Simulation summary

According to rev-vdW-DF2, Mo(CH<sub>2</sub>CHCH<sub>2</sub>)<sub>3</sub>(CH<sub>2</sub>CHCH) adsorbed on O-precovered Mo(110) with 9.1 O atoms per nm² (surface cell area 1.75 nm²) has a Bader net charge Q<sub>ads</sub> of -1.17 e, an adsorption-induced work function shift Δφ of -0.91 eV and a highest harmonic wavenumber of the adsorbate of 3123 cm^-1.